Si(111) with one H on each top Si atom, etch step (*Si)GeH3 + HCl(g) → *SiH + GeH3Cl(g) (HCl breaking the last Ge-Si back bond), 1.15 nm² cell
functional: HSE06-D3(BJ)//r2SCAN+rVV10
remark: not checked against measurements
adsorption energy before reaction (negative if bound): -0.18 eV
reaction energy (from the separated reactants to the separated products): -0.04 eV
reaction energy (from the separated reactants to the adsorbed products, before desorption): -0.27 eV
desorption energy of the gaseous product: 0.23 eV

α-cristobalite SiO2(101) with 4.9 single silanols per nm², reaction O-H* + SiHCl3 → O-SiHCl2* + HCl (first ligand exchange), 1.63 nm² cell
functional: ωB97M-V//r2SCAN+rVV10 with a CCSD(T) cluster correction
remark: not checked against measurements
adsorption energy before reaction (negative if bound): -0.45 eV
reaction energy (from the separated reactants to the separated products): -0.49 eV
reaction energy (from the separated reactants to the adsorbed products, before desorption): -0.82 eV
desorption energy of the gaseous product: 0.33 eV